formula; symmetry; method; result
CsNi3As3; P63/m; r²SCAN+rVV10; "D_calc 5.73 g/cm^3; cohesive energy 3.88 eV per atom; DOS at EF 0.532 per eV per atom"
Yb3AlC; Pm-3m; r2SCAN; "D_calc 8.16 g/cm^3; energy relative to the most stable decomposition products 78 meV/atom; cohesive energy 3.66 eV per atom; DOS at EF 2.34 per eV per atom"
NaLiTmTl5; P4/mmm; r2SCAN; "D_calc 9.70 g/cm^3; energy relative to the most stable decomposition products 63 meV/atom; DOS at EF 0.45 per eV per atom"
LiAg2; P6/mmm; r2SCAN; "D_calc 7.04 g/cm^3; energy relative to the most stable decomposition products 82 meV/atom; cohesive energy 2.49 eV per atom; DOS at EF 0.28 per eV per atom"
TlBiCl4; P2/c; r²SCAN+rVV10; "D_calc 4.96 g/cm^3; cohesive energy 2.92 eV per atom"
LiInI; C2/m; r2SCAN; "D_calc 4.59 g/cm^3; energy relative to the most stable decomposition products 93 meV/atom; cohesive energy 2.58 eV per atom; DOS at EF 0.19 per eV per atom"
Cs2GeI3Br; Cmc21; r²SCAN+rVV10; "D_calc 4.30 g/cm^3; energy relative to the most stable decomposition products 10 meV/atom; cohesive energy 2.88 eV per atom"
Ba2AgF7; C2/m; r²SCAN+rVV10; "D_calc 5.24 g/cm^3; cohesive energy 4.42 eV per atom"
TaO(PO4); Imm2; r2SCAN; "D_calc 5.89 g/cm^3; cohesive energy 6.43 eV per atom"
Na2Au; Cmcm; r2SCAN; "D_calc 4.64 g/cm^3; energy relative to the most stable decomposition products 183 meV/atom; cohesive energy 1.96 eV per atom; DOS at EF 0.26 per eV per atom"
Rb2GeS3; C2/m; r2SCAN; "D_calc 2.43 g/cm^3; energy relative to the most stable decomposition products 104 meV/atom; cohesive energy 3.39 eV per atom"
RaCeN2; P63/mmc; r2SCAN; "D_calc 8.49 g/cm^3; energy relative to the most stable decomposition products -30 meV/atom; cohesive energy 4.88 eV per atom"